Calculated properties

r²SCAN gives the (1 1 0) facet of orthorhombic Ni5 Ta2 (Ibam) (film 11.0 angstroms in thickness) a mean nearest-neighbour distance of 2.431 Å, a film thickness measured between the outermost atomic centers of 9.657 Å and a minimum interatomic distance of 2.366 Å.

MACE-MPA-0 (machine-learned potential) predicts that monoclinic ordered Hf<sub>0.5</sub>Ti<sub>0.5</sub>Au (C2/m) has a volume of 18.4 Å^3/atom.

SG4 gives the (1 0 0) facet of tetragonal Hf1 Mo1 Zr1 (I4mm) (film 5.0 angstroms in thickness) (remark: doubtful: it includes the strain energy of another functional's geometry) a surface energy per unit area of 2.09 J m⁻².

HSE predicts that a (10-10)-oriented slab of Pd2 Te3 (film thickness ~11 Å) has a calculated energy band gap of 0.00 eV.

r2SCAN-L gives a nanosheet of monoclinic Se2 Sn1 Te2 Ti1 (P2/m) (1 monolayer) (remark: doubtful) a work function Φ of 5.36 eV.

GAM predicts that hexagonal ordered Cu<sub>3</sub>In<sub>0.5</sub>Ga<sub>0.5</sub> (P-6m2) has a D(E) averaged from about 0.4 eV below to about 0.4 eV above E<sub>F</sub> of 0.288 states/eV per atom.

r²SCAN predicts that monoclinic Ca1 Ge2 Zn3 (C2/m) has a formation enthalpy of -0.26 eV per atom.

r²SCAN gives the (0 1 0) facet of monoclinic Ag1 Cl7 Rb2 (C2/m) (film 6.9 angstroms in thickness) a VBM depth below vacuum of 7.22 eV.